Computed values

At the RPBE on r2SCAN geometries level, platinum impurity atoms dissolved in ZrSi2 (zirconium disilicide) (space group #63) (element-rich limits at μi = μi(pure element) or where a vacancy formation energy reaches zero, other compounds neglected) (remark: not checked against measurements) shows an equilibrium Ea for interstitial diffusion from the ground-state site, Zr-rich of 3.75 eV and an equilibrium Ea for interstitial diffusion from the ground-state site, Si-rich of 2.92 eV.